Simulation summary

PET-MAD-S 1.6+D3(BJ) (machine-learned potential) predicts that Au3NbTe4 (gold niobium telluride) in P-43m, No. 215 (-1% equibiaxial strain in (110)) has an energy relative to the unstrained structure of 1.164 meV atom⁻¹ and an average in-plane normal stress (+ tensile, − compressive) of -0.666 GPa.
DFT (PBEsol) predicts that ordered Cd0.2Hg0.4Zn0.4Se in I-4m2, No. 119 (+2% equibiaxial strain in (001), other strain components zero) has an energy relative to the unstrained structure of 7.321 meV atom⁻¹ and an average in-plane normal stress (+ tensile, − compressive) of 2.163 GPa.
DFT (PBEsol) predicts that AlLaSeS in Pm, No. 6 (+0.8% equibiaxial strain in (001)) has an energy relative to the unstrained structure of 1.122 meV atom⁻¹ and an average in-plane normal stress (+ tensile, − compressive) of 0.982 GPa.
rVV10 predicts that Bi3SbS4Br4 in P1, No. 1 (+2.4% equibiaxial strain in (100), other strain components zero) has an energy relative to the unstrained structure of 6.491 meV atom⁻¹ and an average in-plane normal stress (+ tensile, − compressive) of 1.391 GPa.
DFT (r2SCAN) predicts that ordered Sn0.8Ge0.2Te in I4, No. 79 (+3.38% shear, axes [100] and [001]) has an energy relative to the unstrained structure of -1.905 meV atom⁻¹ and a shearing stress of 0.042 GPa.
DFT (r2SCAN) gives Ca4Po3Te in Pm-3m, No. 221 (+2.4% equibiaxial strain in (001)) an energy relative to the unstrained structure of 10.29 meV atom⁻¹ and an average in-plane normal stress (+ tensile, − compressive) of 1.877 GPa.
WC gives cubic boron arsenide in F-43m, No. 216 (+2% strain along the [001] axis, no transverse cell relaxation) an energy relative to the unstrained structure of 4.292 meV atom⁻¹ and a σ (uniaxial, tension positive) of 5.432 GPa.
GFN1-xTB (tight binding) predicts that 1T-platinum disulfide (+0.75% shear, axes [1-100] and [0001]) has an energy relative to the unstrained structure of -60.32 meV atom⁻¹ and a shearing stress of 1.209 GPa.
PET-MAD-S 1.6+D3(BJ) (machine-learned potential) predicts that InTe in R3m (-4.5% biaxial strain in the (0001) plane, other dimensions held) has an energy relative to the unstrained structure of 37.41 meV atom⁻¹ and an average in-plane normal stress (+ tensile, − compressive) of -4.181 GPa.
PET-OMAD-S (machine-learned potential) gives In3GaAl2N6 (indium gallium aluminum nitride) in P3m1, No. 156 (-1.2% equibiaxial strain in (0001)) an energy relative to the unstrained structure of 3.677 meV atom⁻¹ and an average in-plane normal stress (+ tensile, − compressive) of -3.796 GPa.
DFT (PBEsol) predicts that Sc2AlN3 (scandium aluminum nitride) in C2/m, No. 12 (+2.25% shear, axes [010] and [100]) has an energy relative to the unstrained structure of 2.335 meV atom⁻¹ and a shearing stress of 3.240 GPa.
DFT (PBEsol) gives GeSi2 in P3m1, No. 156 (-2.4% uniaxial deformation along [0001]) an energy relative to the unstrained structure of 6.391 meV atom⁻¹ and a σ (uniaxial, tension positive) of -4.095 GPa.
MACE-MPA-0+D3(BJ) (machine-learned potential) predicts that ordered In0.125Ga0.875Se0.75S0.25 in P3m1, No. 156 (+2% uniaxial deformation along [11-20]) has an energy relative to the unstrained structure of 2.138 meV atom⁻¹ and a σ (uniaxial, tension positive) of 1.375 GPa.
DFT (PBEsol) gives θ-aluminum oxide (-1.5% strain along the [010] axis, no transverse cell relaxation) an energy relative to the unstrained structure of 2.700 meV atom⁻¹ and a σ (uniaxial, tension positive) of -6.217 GPa.
PBEsol+D3(BJ) predicts that AlB2N3 in I-4m2 (+0.75% biaxial strain in the (110) plane) has an energy relative to the unstrained structure of 1.447 meV atom⁻¹ and an average in-plane normal stress (+ tensile, − compressive) of 4.228 GPa.
WC gives Si7C in Pmm2, No. 25 (-1.6% uniaxial deformation along [100]) an energy relative to the unstrained structure of 2.180 meV atom⁻¹ and a σ (uniaxial, tension positive) of -2.305 GPa.